Calculated properties

crystal  system  functional  remark  result
amorphous SiO2 with 4.1 OH/nm²  GaCl3 adsorbed on a full inhibitor layer of (dimethylamino)trimethylsilane (bound by SiMe3(NMe2) + H* → SiC3H9* + C2H7N; 2.8 per nm²), 1.45 nm² periodic slab, gas held at 10 Pa  transition-state theory on HSE06-D3(BJ)//r2SCAN+rVV10  not checked against measurements; one patch of a glass that a learned potential made; the slab has a lower form; with estimated vibrations  log10 of the equilibrium site occupancy (fraction of sites) by the intact molecule at 250 °C, neglecting reactions -6.3
amorphous Al2O3 with 7.2 OH per nm², carrying the product of O-H* + RuCpEt(CO)2 → O-RuEt(CO)2* + CpH  H2 adsorbed, 1.11 nm² periodic slab, gas held at 10 Pa  transition-state theory on r2SCAN+rVV10  not checked against measurements; one patch of a glass that a learned potential made; the precursor's own reaction is doubtful; the slab has a lower form  log10 of the equilibrium site occupancy (fraction of sites) by the intact molecule at 250 °C, neglecting reactions -7.6
amorphous MoO3 with 4.1 OH/nm² (model of the native oxide on Mo)  MoO2Cl2 adsorbed on a full inhibitor layer of ethanol (bound by EtOH + OH* → C2H5O* + H2O; 3.4 per nm²), less one molecule per cell,, 1.46 nm² periodic slab, gas held at 10 Pa  transition-state theory on ωB97M-V//r2SCAN+rVV10  not checked against measurements; one patch of a glass that a learned potential made; with estimated vibrations  log10 of the equilibrium site occupancy (fraction of sites) by the intact molecule at 400 °C, neglecting reactions -8.8
bare Ru(10-10)  bis(ethylcyclopentadienyl)ruthenium adsorbed on a full inhibitor layer of (dimethylamino)trimethylsilane (bound by SiMe3(NMe2) → SiC5H14N* + ½ H2; 2.2 per nm²), 0.92 nm² cell, gas at 10 Pa  transition-state theory on rev-vdW-DF2//r2SCAN+rVV10  not checked against measurements; its electronic state is in doubt; r2SCAN+rVV10's magnetism here may be an artefact; with estimated vibrations  log10 of the equilibrium site occupancy (fraction of sites) by the intact molecule at 250 °C, neglecting reactions -5.9
aminated monoclinic HfO2(001), with 3.8 bridging NH2 and 3.8 bridging OH per nm²  MoF6 adsorbed, 1.06 nm² cell, gas at 10 Pa  transition-state theory on rev-vdW-DF2//r2SCAN+rVV10  not checked against measurements; includes a surface proton's move; the slab has a lower form  log10 of the equilibrium site occupancy (fraction of sites) by the intact molecule at 250 °C, neglecting reactions -5.6
amorphous Si3N4 with 4.3×10¹⁴ cm⁻² NH2 and 4.3×10¹⁴ cm⁻² NH  HfCl4 adsorbed on a full inhibitor layer of octylphosphonic acid (bound by OctPO3H2 + NH2* → PC8H18O3* + NH3; 4.3 per nm²), 1.16 nm² periodic slab, gas held at 10 Pa  transition-state theory on optB88-vdW//r2SCAN+rVV10  not checked against measurements; one patch of a glass that a learned potential made; the slab has a lower form; with estimated vibrations  log10 of the equilibrium site occupancy (fraction of sites) by the intact molecule at 250 °C, neglecting reactions -8.0
bare NiAl(110)  (cyclopentadienyl)tris(dimethylamido)hafnium adsorbed, 0.92 nm² cell, gas at 10 Pa  transition-state theory on optB88-vdW//r2SCAN+rVV10  not checked against measurements; crowded by its periodic images  log10 of the equilibrium site occupancy (fraction of sites) by the intact molecule at 250 °C, neglecting reactions -6.8
bare TiN(100)  tris(acetylacetonato)rhodium adsorbed, 1.78 nm² cell, gas at 10 Pa  transition-state theory on rev-vdW-DF2//r2SCAN+rVV10  not checked against measurements; crowded by its periodic images; the adsorbed molecule has a nearly broken bond  log10 of the equilibrium site occupancy (fraction of sites) by the intact molecule at 250 °C, neglecting reactions 0.0
bare Mo(110)  H2 adsorbed on a full inhibitor layer of pyridine (bound by pyridine → C5H4N* + ½ H2; 4.6 per nm²), 1.54 nm² cell, gas at 10 Pa  transition-state theory on rev-vdW-DF2//r2SCAN+rVV10  r2SCAN+rVV10 missed its lab check on layers' densities and losses  log10 of the equilibrium site occupancy (fraction of sites) by the intact molecule at 250 °C, neglecting reactions -7.6
amorphous TiO2 with 4.1 OH/nm²  TiCl4 adsorbed on a full inhibitor layer of (dimethylamino)trimethylsilane (bound by SiMe3(NMe2) + H* → SiC3H9* + C2H7N; 3.4 per nm²), less one molecule per cell,, 1.46 nm² periodic slab, gas held at 10 Pa  transition-state theory on r2SCAN+rVV10  not checked against measurements; it binds more strongly between the inhibitors; one patch of a glass that a learned potential made; rates may be too high at low temperature; with estimated vibrations  log10 of the equilibrium site occupancy (fraction of sites) by the intact molecule at 250 °C, neglecting reactions -3.2
bare W(110)  tetrakis(dimethylamido)hafnium adsorbed on a full inhibitor layer of octylphosphonic acid (bound by OctPO3H2 → PC8H18O3* + ½ H2; 5.4 per nm²), 1.48 nm² cell, gas at 10 Pa  transition-state theory on r2SCAN+rVV10  not checked against measurements; with estimated vibrations  log10 of the equilibrium site occupancy (fraction of sites) by the intact molecule at 250 °C, neglecting reactions -10.3
Si0.5Ge0.5(100)-(2×1), with one H on each dimer atom  GeCl4 adsorbed, 1.22 nm² cell, gas at 10 Pa  transition-state theory on optB88-vdW//r2SCAN+rVV10  not checked against measurements; one random arrangement of the alloy  log10 of the equilibrium site occupancy (fraction of sites) by the intact molecule at 250 °C, neglecting reactions -8.2
bare WC(0001), ending in W  bis(cyclopentadienyl)ruthenium adsorbed, 0.88 nm² cell, gas at 10 Pa  transition-state theory on optB88-vdW//r2SCAN+rVV10  not checked against measurements; a lower, reacted state exists; the adsorbed molecule has a nearly broken bond  log10 of the equilibrium site occupancy (fraction of sites) by the intact molecule at 250 °C, neglecting reactions 0.0
Cu (111), bare  bis(N,N'-diisopropylacetamidinato)manganese adsorbed, 1.48 nm² periodic slab, gas held at 10 Pa  transition-state theory on optB88-vdW//r2SCAN+rVV10  not checked against measurements; crowded by its periodic images; the adsorbed molecule has a nearly broken bond  log10 of the equilibrium site occupancy (fraction of sites) by the intact molecule at 250 °C, neglecting reactions 0.0
(NH2 + H)/Si(100)-(2×1) (1 NH2 and 1 H per dimer, all NH2 on the same side of the row)  MoO2Cl2 adsorbed on a full inhibitor layer of butanethiol (bound by BuSH + NH2* → C4H9S* + NH3; 3.4 per nm²), 1.18 nm² periodic slab, gas held at 10 Pa  transition-state theory on optB88-vdW//r2SCAN+rVV10  not checked against measurements; with estimated vibrations  log10 of the equilibrium site occupancy (fraction of sites) by the intact molecule at 400 °C, neglecting reactions -9.5
OH-covered wurtzite CoO(0001) (5.7 bridging OH/nm²) as a model for the native oxide on Co  tricarbonyl(trimethylenemethane)ruthenium adsorbed on a full inhibitor layer of 3-hexyne (bound by hexyne + H* → C6H11*; 2.8 per nm²), 1.40 nm² periodic slab, gas held at 10 Pa  transition-state theory on HSE06-D3(BJ)//r2SCAN+rVV10  not checked against measurements; with estimated vibrations  log10 of the equilibrium site occupancy (fraction of sites) by the intact molecule at 250 °C, neglecting reactions -10.9